Computed values

DFT-r2SCAN predicts that orthorhombic SnAu2Sb (#47) has an absorptive part of the interband relative permittivity at 0.5 eV of 49, an absorptive part of the interband relative permittivity at 0.75 eV of 31, an absorptive part of the interband relative permittivity at 1 eV of 30, an absorptive part of the interband relative permittivity at 1.25 eV of 27, an absorptive part of the interband relative permittivity at 1.5 eV of 25 and an absorptive part of the interband relative permittivity at 2 eV of 25.